r2SCAN+rVV10 run on ZnMe2 adsorbed on bare Ir(111), coverage 0.98 per nm², reacted: split into ZnCH3 (on Ir) and CH3 (on Ir), 1 Zn-C bond opened finished: shortest bond length between an Zn atom of the adsorbate and an Ir atom of the surface = 2.59 Å, shortest bond length between an C atom of the adsorbate and an Ir atom of the surface = 2.11 Å